Simulation summary

We ran r²SCAN on BaIr2Si2 in #139 and found that its density ρ is 9.35 g/cm^3, its formation energy with respect to competing phases is 57 meV per atom, its crystal binding energy relative to isolated atoms is 6.03 eV per atom and its density of states at the Fermi energy is 0.20 per eV per atom.